[HSE] alpha-Al2O3, aluminum-site sodium (NaAl), charge 0, spin 1, about C1 symmetry, nucleus: O with 3 Al at 1.87 to 1.96 Å and 1 Na at 2.11 Å, with the most spin, mean of 2 alike: local p-channel spin population (PAW-sphere projection) = 0.534 electrons
[r2SCAN+rVV10//rev-vdW-DF2] transfer of an H atom from adsorbed Mo((CH3)3CN)2(N(CH3)2)2 to the Mo(321) surface, giving Mo((CH3)3CN)2(CH3NCH2)(N(CH3)2)* + H*, with 16.2 B atoms per nm² already adsorbed, slab cell with a surface area of 1.67 nm² (remark: the same calculation in rev-vdW-DF2 missed its lab check on clean surfaces' barriers; the barrier may be far too high, as the path may not begin at the reactant's lowest pose; only an estimate, as no saddle converged; the clean surface's value is doubtful): ETS(covered) − ETS(clean), both relative to the gas phase = 2.15 eV
[PW6B95-D3(BJ)//ωB97X-D3(BJ)] gas-phase ligand exchange Rh(acac)(cod) + SiH(CH3)3 → RhH(cod) + Si(CH3)3(OC(CH3)(CHC(CH3)(O))), acac: acetylacetonate, cod: 1,5-cyclooctadiene (remark: not checked against measurements): enthalpy change of the reaction at 298 K = 125.5 kJ/mol
[ωB97M-V//ωB97X-D3(BJ)] gaseous Cr(CO)5(PF3), name: pentacarbonyl(trifluorophosphine)chromium: Cr 3d character of the orbital vacated on vertical ionization = 68 %, O 2p character of the orbital vacated on vertical ionization = 19 %, C 2p character of the orbital vacated on vertical ionization = 11 %, RMS radius of the vertically ionized orbital = 1.7 Å
[HSE] ordered In0.75Al0.25As in #215, aluminum-site iridium (IrAl), alloy with an ordered atomic arrangement: emission bandwidth at 300 K for hole capture by a center of charge 0 = 0.21 eV
[ωB97M-V//ωB97X-D3(BJ)] pre-abstraction complex for Al(C2H5)3 + H → Al(C2H4)(C2H5)2 + H2 (gas phase), 2S+1 = 2 (remark: not checked against measurements): relative enthalpy ΔH at 298 K (isolated reactants taken as zero) = -69.5 kJ/mol
[r2SCAN-D4//ωB97X-D3(BJ)] gas-phase ligand-exchange reaction RuOF4 + SiH(CH3)3 → RuH(O)F3 + SiF(CH3)3 (remark: not checked against measurements; a species has a lower, rearranged form): enthalpy change of the reaction at 298 K = -167.6 kJ/mol
[r²SCAN] an extra Br atom in amorphous Ti35Si22N43, in one cell, at the most stable site, with nearby atoms Ti 2.57, Ti 2.61, Ti 2.70, Ti 2.73, N 2.76, Ti 2.87, N 2.92 Å away (remark: a most stable site has a host atom moved to another place, and a lower one may have been missed; a learned potential made the glass): Bader effective charge of Br = -0.74 e, estimated bromine partial volume v_Br = 16.5 Å³, ΔM_tot upon adding one Br atom = 1.12 μ_B, maximum host-atom displacement (Ti atom) = 2.17 Å
[r2SCAN on r2SCAN+rVV10 geometries] bare AlN(10-10), C atom (bonded to 3 F and C; one of 2 alike) of intact adsorbed hexafluoroacetylacetone (enol), coverage 1.08 per nm² (remark: at best metastable, as a reacted form is lower): Bader atomic charge q(C) in the electronic ground state = 1.69 e, spread of initial-state C 1s binding-energy shifts over like sites (maximum minus minimum) = 0.32 eV
[harmonic transition-state theory on RPBE//rev-vdW-DF2] reaction Rh(hfac)(CO)2* → Rh(CO)2* + hfac* on Rh(211) precovered with 10.1 H per nm², 1.78 nm² cell, hfac: hexafluoroacetylacetonate (remark: the barrier may be far too high, as the path may not begin at the reactant's lowest pose; DFT didn't follow the whole path; may be too fast, as any rise to the separated fragments isn't counted): base-10 logarithm of the reaction probability per incident gas molecule at 300 °C, if not blocked by the layer = -12.6
[HSE] Si dangling bond backed by Si_2O, with added SH, in the interface region of Al2O3 on a Si(001) substrate, at a depth of 0.6 Å in Si, measured from interface 2 between its lower (001) face and Al2O3 (remark: one site in one model; the site was built around H, so may be tight; a lower structure may be missing; the passivant also bonds to other atoms; not checked against measurements): binding energy (positive if bound) relative to a free SH radical, charge 0 before and after = 3.44 eV, SH dissociation energy to the free SH radical, Fermi level at the valence-band edge of silicon = 3.14 eV, energy to remove the bound SH as a free radical, with EF at mid-gap of Si = 3.38 eV, ΔEb (positive if bound) vs. free •SH, EF = Ec of Si = 2.82 eV
[r²SCAN] GaN in the flat-layer P6_3/mmc-type hexagonal structure (planarity imposed), with Be on 8.33% and Ti on 8.33% of cation sites, cell and ions relaxed to zero stress, single Ga40Be4Ti4N48 SQS cell (remark: not checked against measurements): cell length a = 3.271 Å, c-axis lattice parameter = 4.746 Å
[GGA-PBEsol] hydroxyl-covered monoclinic HfO2(001) with 7.6 bridged OH groups per nm², band of the antisymmetric Hf-O stretch of O bonded to three Hf (the 2nd highest in wavenumber of 3 such; one mode per cell) at the reacting site after the step O-H* + O-HfCl3* → (O)2HfCl2* + HCl (earlier: HfCl4 binds at O-H and loses Cl as HCl; one surface proton had also moved), 1.1 nm² per periodic cell (remark: the product may have lower forms): average length of the stretching bonds = 2.043 Å
[r2SCAN+rVV10] a-Ta3N5, reaction Ta-N + H2 → Ta-H + H-N of one molecule with one Ta-N bond, for one 2.2 Å bond chosen for a low-energy transition state, attacked Ta bonded to 6 N, leaving N bonded to 4 Ta at 96°, 98° and 160° to that bond (remark: this method missed its lab check on reaction energies; a learned potential made the glass; other bonds change too; the search is unsure in glasses with a metal; the attacked bond doesn't fully break): net reaction energy E_rxn (reference: molecule in vacuum and empty glass matrix, negative values favorable) = -0.09 eV
[transition-state theory on PBEsol with r2SCAN+rVV10's prefactor] isolated Mn adatom on Ag(111) under 3% biaxial compressive strain (remark: not checked against measurements; only a scale, as the barrier is under 3 kT): hop frequency per pathway in the easiest direction at 25 °C = 2.9e+11 s⁻¹, hop frequency per pathway in the easiest direction at 100 °C = 4e+11 s⁻¹, hop frequency per pathway in the easiest direction at 250 °C = 5.9e+11 s⁻¹, hop frequency per pathway in the easiest direction at 400 °C = 7.3e+11 s⁻¹
[transition-state theory on RPBE//r2SCAN+rVV10] clean InN(0001) 2x2, In adatom model, reaction NH2N(CH3)2(g) → NH2* + N(CH3)2* (dissociative adsorption; NH2 goes to the In rest atom and N(CH3)2 to the In adatom) at an adatom and the nearest rest atom (bare In and bare In), in-plane supercell area 1.30 nm² (remark: r2SCAN+rVV10 missed its lab check on barriers; its electronic state is in doubt; the surface has already gained unpaired spins): log10 k_ads→TS (k in s⁻¹) at 400 °C = 8.7, log10 k_ads→TS (k in s⁻¹) at 550 °C = 9.6, log10 k_ads→TS (k in s⁻¹) at 700 °C = 10.2
[HSE] interstitial H near the interface between nitrided SiO2 and the (11-20) face of 4H-SiC, 2.3 Å deep in the amorphous SiO2 measured from interface #1, number of bonds: 1 to N for charge +1 e, 1 to Si for charge -1 e (remark: one site in one model; shallow levels aren't counted; its depth differs with its charge): thermodynamically stable charge state with EF at the 4H-SiC valence band maximum = 1 e, stable charge state for EF at the 4H-SiC conduction band minimum = -1 e
[HSE] interstitial H near the interface of orthorhombic HfO2(100) on amorphous SiO2, 1.0 Å into the amorphous SiO2 from interface 2, bonded to 1 O at charge +1, bonded to 1 Hf + 1 Si at charge -1 (remark: one site in one model; a metastable level; the H stays a proton, with its electrons on the stack's own atoms; this method missed its lab check; includes rebonding): unrelaxed -1 → 0 transition level above the valence band of orthorhombic HfO2 = 0.18 eV, relaxation energy after the vertical transition from charge -1 to 0 = 3.40 eV, configuration coordinate displacement ΔQ for the 0/-1 transition = 11.6 amu^½ Å
[PBEsol ΔSCF on r2SCAN+rVV10 geometries] Si(100)-(2×1) with two H atoms per dimer, one at each end, V atom (in C6H14O3V; bonded to 3 O, and to Si of the surface) of the adsorbed product of the step Si-H* + VO(OiPr)3 → Si-VO(OiPr)2* + iPrOH, adsorption density 0.85 nm⁻² (remark: not checked against measurements; the product may have lower forms; less sure, as electrons probably drifted into a level that the hole pulls down; less sure for a transition metal in a compound): core-level V 2p3/2 binding-energy shift (relative to V bonded to 4 O in gaseous VO(OiPr)3) = -2.00 eV
[RPBE//rev-vdW-DF2] reaction N2H4* → 2 NH2* on Ru(0001) precovered with 1.9 (MeCp) per nm², slab cell with a surface area of 1.59 nm² (remark: the clean surface's cell may differ in width): ETS(covered) − ETS(clean), both relative to the gas phase = 0.58 eV
[HSE06 (partly with r2SCAN force constants) + T-matrix] 4H-CSi, carbon-site tellurium (TeC), 4H, C(k) site, q = +2 (remark: not checked against measurements; the defect's scattering is probably a little low; a charged defect's resonance can depend on the cell's size; from a small supercell, whose images affect the defect strongly): lowest phonon resonance frequency (sharp or broad resonance) in the scattering phase shifts = 3.6 THz
[DD-PBE0 on HSE06 geometries] GaN, nitrogen-site sulfur neighboring gallium-site cadmium (SN–CdGa), charge +1, spin 1/2, about C1 symmetry, nucleus: Ga with 4 N at 1.93 to 1.95 Å, 1.95 Å from the atom with the most spin, the higher in isotropic coupling's size of 2 such: CQ(⁶⁹Ga) = 10.2 MHz, Voronoi atomic spin population ρ = -0.005 electrons
[ωB97X-D3(BJ)] gas-phase ligand exchange GaF3 + Si(CH3)3(N(CH3)2) → Ga(N(CH3)2)F2 + SiF(CH3)3: entropy of reaction at 298 K and 1 bar = 2.7 J/(mol K), change in zero-point energy on reaction = 0.6 kJ/mol
[RPBE at r2SCAN's lattice] rutile O2Sn in #136, oxygen-site nitrogen neighboring tin-site aluminum (NO–AlSn), C1-symmetric defect with net charge +4 (remark: the defect has a further local mode, which wasn't calculated): mean N–O distance (defect N to 2 O neighbours) = 1.278 Å, mean Al–O distance (defect Al to 3 O neighbours) = 1.765 Å
[RPBE on r2SCAN geometries] NbSi2 in #180, gold in an interstitial position (Au_{i}) (remark: not checked against measurements): Au defect formation energy (reference: elemental bulk Au) = 4.01 eV
[PBEsol ΔSCF on r2SCAN+rVV10 geometries] bare Al(111), W atom (bonded to 5 Cl, and to 4 Al of the surface) of intact adsorbed WCl5, coverage 0.91 per nm² (remark: its lab check passed, but had no case like this; may be in another magnetic state; its calibration, in a metal, may not carry over; less sure for a transition metal in a compound): W 4f7/2 binding energy (referenced to the Fermi level, calibrated to one measured line) = 31.55 eV
[rev-vdW-DF2] F adatom on Si-precovered (17.7 per nm²), Si-terminated Mo3Si(110), slab cell with a surface area of 1.35 nm² (remark: this method missed its lab check on clean surfaces; the search may have missed a lower arrangement of the layer): chemisorption or physisorption energy (negative if bound) = -5.43 eV, shift in adsorption energy vs. the clean surface (positive if weaker) = -0.33 eV
[r²SCAN] wurtzite AlN with Ca on 8.33% of the cation sites and Hf on 8.33% of the cation sites, (0001) film at +2% biaxial strain, one quasi-random Al40Ca4Hf4N48 cell, uniform polarization reversal through the layered hexagonal structure (remark: not checked against measurements): polarization reversal barrier = 243.9 meV per formula unit, energy of the polarization-reversed state with respect to the starting state, for a fixed dopant arrangement = 12.4 meV per formula unit, spontaneous polarization Ps (half the switched charge along c) = 111.8 μC cm⁻²
[r2SCAN+rVV10 with PBEsol's Born charges and ε∞] SrTiO3–SrZrO3 perovskite superlattice with (001) orientation, period of 1 and 3 cation planes, no applied stress, Pc, pseudocubic lattice vectors with a ≤ b, single domain, 0 K, clamped cell (remark: not checked against measurements; the cell is polar, so this may be a frozen ferroelectric's response; omits the quantum motion that keeps real SrTiO3 non-polar): dielectric constant perpendicular to the layers from a finite difference between ±1 MV/cm = 42.0, field-induced out-of-plane polarization at 1 MV/cm = 3.63 μC cm⁻², volumetric energy density on charging to 1 MV cm⁻¹ perpendicular to the layer planes = 1.80 J/cm³
[HSE06 on r2SCAN geometries] Si3Ge (P-4m2) with Tl on 4.17% of the Si sites (1.5×10²¹ cm⁻³), ordered alloy, periodic array of neutral dopants, site beside 2 Si and 2 Ge, at the undoped r2SCAN lattice, site symmetry mm2, no spin-orbit coupling (remark: this method missed its lab check; another form is close in energy, and other methods may prefer it; the band is ill-defined at some k-points; the mass is rough, as the band is strongly mixed): m*h,opt = 0.381 m0, unscreened free-carrier plasma energy = 2.34 eV
[GGA-PBEsol] AlRu in #221, adsorbed atomic Cl on the (110) surface, unreconstructed (5 4 -1), [1-11]-oriented steps, w = 10.9 Å, step-site Cl at 1 per 10.3 Å of step, coordination 1 Al(edge) + 1 Ru(edge): height relative to the unrelaxed step edge, lesser of its 2 distinct values = 1.63 Å, maximum of the 2 distinct heights above the unrelaxed step edge = 1.67 Å, signed horizontal distance from the ideal, unrelaxed step edge (downhill positive) = 0.79 Å, minimum Cl–Al separation (smallest of its 2 different values) = 2.27 Å, d_min(Cl–Al), higher of 2 distinct values = 2.30 Å
[r²SCAN] Σ3 (111)[1-10] symmetric tilt grain boundary in fcc Au, normal tension at 0 K, lateral dimensions held fixed, 12-site periodic bicrystal, 2.9 Å narrowest, boundaries 14 Å apart, 450 eV basis cutoff, strain taken against the clean bicrystal's length (remark: a rearranged structure's, as it gave way in part first, so it may depend much on the loading steps): bond length of the Au–Au neighbors most stretched under load at peak stress = 4.24 Å, maximum cavity radius at peak stress, measured to the closest nucleus = 2.2 Å, largest lateral relative displacement of neighbouring atom pairs at maximum stress = 1.8 Å